When a (110)-oriented surface of tetragonal Ag5Ga4 (#139) (21.0 Å slab) is calculated with WC (remark: doubtful: the cells may differ in a second way, such as a distortion that only some of them made, so their differences needn't come from the stated change), the work function is 4.3 eV.

We ran HSE06 on a Cd-for-Al substitution (site 1 of 2) in orthorhombic ScInAl2N4 (#25) (substitution level 1/8) (remark: doubtful: the moment doesn't fit the electron count, so bands are partly filled on this k-mesh) and found that its theoretical widest gap near the Fermi level is 1.455 eV, its theoretical gap between filled and empty levels is 0.000 eV, its net spin moment of the cell is 0.750 μB and its largest spin moment on one atom is 0.152 μB.

When the (311) surface of IrSn2 (Fm-3m) (9.6 Å film) is calculated with HSE06 (remark: doubtful: it includes the strain energy of another functional's geometry), the surface energy is 1.3 J/m2.

We ran r2SCAN on a Mg-for-Pt substitution in trigonal Pt2Al3 (#164) (substitution level 1/18) and found that its density of states within about 0.4 eV of the Fermi level is 0.170 states/eV per atom.

We ran HSE06 on triclinic ZnCd3Ge4N8 (#1) and found that its density is 6.594 g/cm³, its mean distance to the nearest neighbour is 1.935 Å, its lattice constant a is 5.361 Å, its lattice constant b is 5.583 Å, its lattice constant c is 6.776 Å and its mean distance from Zn to its 4 nearest neighbours is 2.104 Å.

When a neutral Sc vacancy in LiScPdSn (F-43m) (32-atom cell, from the pure elements) is calculated with PBEsol, the formation energy is 1.5 eV.

We ran PBEsol on a (100)-oriented surface of tetragonal Y3Fe2B2N3 (#139) (5.1 Å slab) and found that its work function is 3.3 eV.

We ran HSE12s on a (110)-oriented surface of orthorhombic V2AuS4 (#44) (9.2 Å slab) and found that its density of states within about 0.2 eV of the Fermi level is 0.174 states/eV per atom.

We ran r²SCAN+D3(BJ)-ATM+SOC on a P-for-S substitution (site 4 of 7) in trigonal NbW3S7Te (#156) (substitution level 1/21) (remark: doubtful: it includes the strain energy of another functional's geometry) and found that its substitution energy is 1.7 eV.

When a (11-20)-oriented surface of hexagonal Ca2AgAuAs2 (#187) (6.6 Å slab) is calculated with r2SCAN, the electron affinity is 4.2 eV.

When tetragonal Cs3RbMg4P4 (#107) is calculated with TPSS (remark: doubtful: it includes the strain energy of another functional's geometry), the formation energy is -0.7 eV/atom.

We ran PBEsol on TiMoGe4 (C2/m) and found that its density of states within about 0.4 eV of the Fermi level is 0.381 states/eV per atom.

We ran HSE06 on a Ti-for-Ni substitution in tetragonal nickel tantalate (NiTa2O6) (#136) (substitution level 1/4) and found that its theoretical gap between filled and empty levels is 0.000 eV, its net spin moment of the cell is 6 μB and its largest spin moment on one atom is 1.750 μB.

We ran LDA on a (010)-oriented surface of monoclinic Mg6S5Se (#12) (16.6 Å slab) and found that its ionization energy is 5.3 eV.

We ran BEEF-vdW on neutral Hf on the Mg site (site 1 of 3) in triclinic Mg5HfAu6 (#2) (relative to the pure elements, supercell of 24 atoms) and found that its formation energy is 0.7 eV.

When a neutral vacancy on the vanadium sublattice in triclinic manganese(II) pyrovanadate (Mn2V2O7) (#2) (relative to the pure elements, supercell of 66 atoms) is calculated with r2SCAN (remark: doubtful), the formation energy is 8.5 eV.

We ran r²SCAN+D3(BJ)-ATM+SOC on a neutral In vacancy (site 2 of 5) in In5GaSe6 (P3m1) (36-atom cell, from the pure elements) (remark: doubtful) and found that its formation energy is 2.9 eV.

When tetragonal CeYAg4In2 (#123) is calculated with r2SCAN (remark: doubtful: it includes the strain energy of another functional's geometry), the energy of mixing from CeAg2In and YAg2In in the Fm-3m structure is 4.465 meV/atom.

When a neutral B vacancy in AlB2-type VB2 (P6/mmm) (24-atom cell, B-rich) is calculated with r2SCAN, the formation energy is 0.9 eV.

We ran OFR2 on BaPbCr2O8 (I-4) and found that its mean electron effective mass is 1.82 m_e.

We ran PBEsol on HfMoO5 (Pm) and found that its volume is 13 Å³/atom.

We ran r2SCAN on a (11-20)-oriented surface of rhombohedral magnesium carbodiimide (MgCN2) (#166) (4.9 Å slab) and found that its surface energy is 0.8 J/m2.

When a (110)-oriented surface of cubic ScRhCoIn (#216) (4.4 Å slab) is calculated with MVS, the theoretical band gap is 0.0 eV.

When a (001)-oriented surface of tetragonal NiBi2O6 (#136) (19.5 Å slab) is calculated with HSE06, the theoretical band gap is 0.0 eV.